Simulation summary

r2SCAN+rVV10 run on clean (110) surface of tungsten, surface W atom (bonded to 10 W, and to C and Mo of the adsorbate; level with the adsorbate-free surface's top heavy atom; one of 3 alike) beside reacted Mo(CO)6 (split into C5MoO5 (on W) and CO (on W)), areal coverage of 0.88 per square nanometer (remark: other products may be lower) finished: shortest W-W bond distance = 2.66 angstrom, maximum W–W bond length = 3.26 angstrom, substrate–adsorbate bond distance d(W–C) = 2.25 angstrom, substrate–adsorbate bond distance d(W–Mo) = 2.73 angstrom